Simulation summary

At the DFT (r2SCAN) level, orthorhombic Rh$_3$Au$_2$In$_8$ in Cmmm, No. 65 shows an average Bader charge of Rh of -0.83 e, an average Bader charge of Au of -1.05 e and an average Bader charge of In of 0.58 e.

According to DFT (r2SCAN), cubic La$_{12}$Ni$_6$Au in Im$\bar{3}$, No. 204 has an average Bader charge of La of 0.88 e, an average Bader charge of Ni of -1.34 e and an average Bader charge of Au of -2.03 e.

According to DFT (r2SCAN), orthorhombic SrIn$_4$Ge$_2$ in Cmmm, No. 65 has an average Bader charge of Sr of 1.42 e, an average Bader charge of In of 0.06 e and an average Bader charge of Ge of -0.83 e.

According to r2SCAN+rVV10, monoclinic K$_3$YPu$_2$Se$_6$ in C2/m, No. 12 has an average Bader charge of K of 0.80 e, an average Bader charge of Y of 1.97 e, an average Bader charge of Pu of 1.75 e and an average Bader charge of Se of -1.31 e.

At the DFT (r2SCAN) level, monoclinic NbO$_2$ in P2/c, No. 13 shows an average Bader charge of Nb of 2.49 e and an average Bader charge of O of -1.25 e.

According to DFT (r2SCAN), KSr2AtO6 in R-3 has an average Bader charge of K of 0.84 e, an average Bader charge of Sr of 1.65 e, an average Bader charge of At of 3.31 e and an average Bader charge of O of -1.24 e.

At the DFT (r2SCAN) level, orthorhombic LaRu$_2$Ga$_3$ in Cmcm, No. 63 shows an average Bader charge of La of 1.49 e, an average Bader charge of Ru of -0.76 e and an average Bader charge of Ga of 0.01 e.

At the r2SCAN+U+rVV10 level, orthorhombic Mn$_3$Sb$_2$O$_4$Br$_4$ in Cmce, No. 64 shows an average Bader charge of Mn of 1.45 e, an average Bader charge of Sb of 1.92 e, an average Bader charge of O of -1.34 e and an average Bader charge of Br of -0.71 e.

At the r2SCAN+rVV10 level, K3NbS4 in Pnma shows an average Bader charge of K of 0.83 e, an average Bader charge of Nb of 1.91 e and an average Bader charge of S of -1.10 e.

At the DFT (r2SCAN) level, rhombohedral Gd$_2$Ni$_7$ in R$\bar{3}$m, No. 166 shows an average Bader charge of Gd of 1.43 e and an average Bader charge of Ni of -0.41 e.

According to r2SCAN+rVV10, monoclinic BaInTe$_2$ in P2$_1$/c, No. 14 has an average Bader charge of Ba of 1.42 e, an average Bader charge of In of 0.61 e and an average Bader charge of Te of -1.01 e.

According to DFT (r2SCAN), orthorhombic BiVO$_4$ in Cmcm, No. 63 has an average Bader charge of Bi of 2.11 e, an average Bader charge of V of 2.25 e and an average Bader charge of O of -1.09 e.

According to r2SCAN+rVV10, triclinic C$_{18}$H$_{46}$Cl$_2$N$_2$O$_2$Si$_2$ in P$\bar{1}$, No. 2 has an average Bader charge of N of -1.13 e, an average Bader charge of H of 0.06 e, an average Bader charge of Si of 3.01 e, an average Bader charge of C of -0.13 e, an average Bader charge of O of -1.41 e and an average Bader charge of Cl of -0.78 e.

At the DFT (r2SCAN) level, orthorhombic TmPtAl in Pnma, No. 62 shows an average Bader charge of Tm of 1.63 e, an average Bader charge of Pt of -3.21 e and an average Bader charge of Al of 1.57 e.

At the DFT (r2SCAN) level, Ta3NbMn2 in P4/mmm shows an average Bader charge of Ta of 0.45 e, an average Bader charge of Nb of 0.13 e and an average Bader charge of Mn of -0.73 e.

At the r2SCAN+U level, triclinic BiMn$_2$SnO$_6$ in P1, No. 1 shows an average Bader charge of Bi of 1.97 e, an average Bader charge of Mn of 1.67 e, an average Bader charge of Sn of 2.52 e and an average Bader charge of O of -1.30 e.

According to DFT (r2SCAN), monoclinic ZrIr in P2$_1$/m, No. 11 has an average Bader charge of Zr of 1.70 e and an average Bader charge of Ir of -1.70 e.

According to r2SCAN+rVV10, C14H11N3O2S in P-1 has an average Bader charge of C of 0.20 e, an average Bader charge of H of 0.08 e, an average Bader charge of O of -1.16 e, an average Bader charge of N of -0.51 e and an average Bader charge of S of 0.18 e.

At the DFT (r2SCAN) level, tetragonal Pd$_2$NbGa in P4/mmm, No. 123 shows an average Bader charge of Pd of -0.75 e, an average Bader charge of Nb of 0.93 e and an average Bader charge of Ga of 0.57 e.

At the DFT (r2SCAN) level, Pd4CuAu3 in I4/mmm shows an average Bader charge of Pd of 0.00 e, an average Bader charge of Cu of 0.37 e and an average Bader charge of Au of -0.13 e.

At the DFT (r2SCAN) level, Ni3RhB2 in C2/m shows an average Bader charge of Ni of 0.12 e, an average Bader charge of Rh of -0.20 e and an average Bader charge of B of -0.07 e.

According to DFT (r2SCAN), tetragonal Ni$_2$Ir in I4/mmm, No. 139 has an average Bader charge of Ni of 0.15 e and an average Bader charge of Ir of -0.31 e.

According to r2SCAN+rVV10, orthorhombic SrIn$_2$S$_4$ in Fddd, No. 70 has an average Bader charge of Sr of 1.59 e, an average Bader charge of In of 1.34 e and an average Bader charge of S of -1.06 e.

At the DFT (r2SCAN) level, orthorhombic Mn$_3$Fe in Immm, No. 71 shows an average Bader charge of Mn of 0.13 e and an average Bader charge of Fe of -0.39 e.

According to r2SCAN+rVV10, Y2Br3 in C2/m has an average Bader charge of Y of 1.15 e and an average Bader charge of Br of -0.77 e.

At the r2SCAN+rVV10 level, Ba2PtAs3 in Fmmm shows an average Bader charge of Ba of 1.33 e, an average Bader charge of Pt of -0.87 e and an average Bader charge of As of -0.60 e.

According to DFT (r2SCAN), tetragonal YPaN$_2$Se in I4mm, No. 107 has an average Bader charge of Y of 2.02 e, an average Bader charge of Pa of 2.49 e, an average Bader charge of N of -1.60 e and an average Bader charge of Se of -1.31 e.

At the r2SCAN+rVV10 level, triclinic B$_{17}$H$_{17}$S$_2$ in P$\bar{1}$, No. 2 shows an average Bader charge of B of 0.71 e, an average Bader charge of H of -0.59 e and an average Bader charge of S of -1.01 e.

According to DFT (r2SCAN), trigonal Cs$_3$Ag$_2$ScF$_9$ in P$\bar{3}$m1, No. 164 has an average Bader charge of Cs of 0.92 e, an average Bader charge of Ag of 1.02 e, an average Bader charge of Sc of 2.22 e and an average Bader charge of F of -0.78 e.

At the DFT (r2SCAN) level, tetragonal Th$_5$Ge$_4$As in I4/m, No. 87 shows an average Bader charge of Th of 1.80 e, an average Bader charge of Ge of -1.82 e and an average Bader charge of As of -1.73 e.

According to DFT (r2SCAN), orthorhombic TaVAl in Amm2, No. 38 has an average Bader charge of Ta of 0.25 e and an average Bader charge of V of -0.01 e.

At the DFT (r2SCAN) level, monoclinic Ba$_3$CuGa$_2$ in C2/c, No. 15 shows an average Bader charge of Ba of 1.02 e, an average Bader charge of Cu of -0.93 e and an average Bader charge of Ga of -1.06 e.